{"compound": "RaCsI3", "space_group": "Pnma, orthorhombic", "method": "GGA-PBE", "magnetic moment per atom [μB per atom]": 0.00}
{"compound": "Tl2CdGeTe4", "space_group": "I-42m", "method": "r2SCAN+rVV10", "magnetic moment per atom [μB per atom]": 0.00}
{"compound": "Li2OsO4", "space_group": "P-421m", "method": "r²SCAN", "magnetic moment per atom [μB per atom]": 0.00}
{"compound": "CuRh9", "space_group": "R-3m, rhombohedral", "method": "r²SCAN", "magnetic moment per atom [μB per atom]": 0.00}
{"compound": "BeHg3Te2Cl4", "space_group": "P6_3mc, hexagonal", "method": "r2SCAN+rVV10", "magnetic moment per atom [μB per atom]": 0.00}
{"compound": "Ta5VP2", "space_group": "C2", "method": "r²SCAN", "magnetic moment per atom [μB per atom]": 0.00}
{"compound": "cubic perovskite rubidium cadmium trifluoride", "method": "HSE", "magnetic moment per atom [μB per atom]": 0.00}
{"compound": "U2AsP", "space_group": "P6_3/mmc, hexagonal", "method": "r²SCAN", "magnetic moment per atom [μB per atom]": 0.00}
{"compound": "FeMnRbF6", "space_group": "Pmmm, orthorhombic", "method": "r2SCAN+rVV10", "magnetic moment per atom [μB per atom]": 0.00}
{"compound": "Cs2Sb4O7", "space_group": "C2, monoclinic", "method": "r²SCAN", "magnetic moment per atom [μB per atom]": 0.00}
{"compound": "Pb2Rh3K", "space_group": "P6/mmm, hexagonal", "method": "r²SCAN", "magnetic moment per atom [μB per atom]": 0.00}
{"compound": "SmIrIn5", "space_group": "P4/mmm", "method": "r²SCAN", "remark": "4f moments left out", "magnetic moment per atom [μB per atom]": 0.00}
{"compound": "Cu2MgSc2", "space_group": "Cmmm, orthorhombic", "method": "r²SCAN", "magnetic moment per atom [μB per atom]": 0.00}
{"compound": "PrSeCl", "space_group": "Pnma, orthorhombic", "method": "GGA-PBE", "remark": "4f moments left out", "magnetic moment per atom [μB per atom]": 0.00}
{"compound": "VScH6", "space_group": "P4/mmm, tetragonal", "method": "GGA-PBEsol", "remark": "the magnetic order is undecided", "magnetic moment per atom [μB per atom]": 0.04}
{"compound": "SnGaPd2", "space_group": "P2_1/m, monoclinic", "method": "r²SCAN", "magnetic moment per atom [μB per atom]": 0.00}